First-principles data

NiAl [Pm-3m], randomly placed Zn atoms on Al sites, 11.8 per 100 lattice sites, or 24% of the Al sites by DFT (PBEsol) -> minimum Zn–Zn nearest-neighbor distance 2.82 Å, smallest separation between any zinc atom and its nearest aluminum neighbour 2.82 Å, smallest separation between any zinc atom and its nearest nickel neighbour 2.46 Å, minimum Al–Al nearest-neighbor distance 2.84 Å, smallest separation between any aluminum atom and its nearest nickel neighbour 2.44 Å, minimum Ni–Ni nearest-neighbor distance 2.78 Å
Al3Sc (scandium trialuminide) [Pm-3m], Zn randomly substituted for Al, Al-site fraction 8%, overall site fraction 5.8/100 by DFT (PBEsol) -> minimum Zn–Zn nearest-neighbor distance 2.86 Å, smallest separation between any zinc atom and its nearest scandium neighbour 2.87 Å, smallest separation between any zinc atom and its nearest aluminum neighbour 2.81 Å, minimum Sc–Sc nearest-neighbor distance 4.03 Å, smallest separation between any scandium atom and its nearest aluminum neighbour 2.85 Å, minimum Al–Al nearest-neighbor distance 2.83 Å